First-principles data

compound; symmetry; case; theory; remark; substitution energy [eV]
Y6In2CO; Fm-3m; N substituting for O, 1 in 4; r2SCAN+D3(BJ)-ATM; -; 2.30
Mg2YSi2; P2/m; As substituting for Si, 1 in 12; GGA-PBEsol; -; -0.45
Au-Cu compound Au13Cu3; Amm2, No. 38; mercury-for-gold substitution (HgAu) (site 4 of 7), 1 in every 26 substituted; HSE; -; 0.01
Cu3AsS4; P-43m, No. 215; iridium-for-copper substitution (IrCu), 1 in every 12 substituted; PET-OMat-S (machine-learned potential); -; 1.02
epsilon-Ti2N; P4_2/mnm, No. 136; oxygen-for-nitrogen substitution (ON), 1 in every 8 substituted; GGA-PBEsol; -; -1.39
BaSb2B2O7; R32, No. 155; hafnium-for-antimony substitution (HfSb), 1 in every 8 substituted; r²SCAN; doubtful; -2.53
Ti3Ta2NbRu6; P4mm; W substituting for Ta (site 2 of 2), 1 in 4; TM; doubtful: it includes the strain energy of another functional's geometry; 1.33
yttrium tantalum nitride (YTa2N4); Cmcm, No. 63; oxygen-for-nitrogen substitution (ON) (next to 3 Ta and 2 Y), 1 in every 24 substituted; MACE-MPA-0 (machine-learned potential); -; -2.52
pyrochlore Ir2Lu2O7; -; sulfur-for-oxygen substitution (SO) (next to 4 Lu), 1 in every 28 substituted; HSE; doubtful: the cells may be in different spin or electronic states, so their differences needn't come from the stated change; 4.71
LaScBi2O6; R3; P substituting for O (site 2 of 2), 1 in 24; MACE-MPA-0 (machine-learned potential); -; 4.98
Nb-V-Mo compound NbVMo3; C2/c, No. 15; titanium-for-molybdenum substitution (Ti_Mo) (next to 7 Mo, 6 Nb and 1 V), 1 in every 18 substituted; r²SCAN; -; 0.08
Y8CGe3Te4; R-3m, No. 166; antimony-for-germanium substitution (SbGe), 1 in every 6 substituted; SCAN+rVV10; doubtful: it includes the strain energy of another functional's geometry; -0.53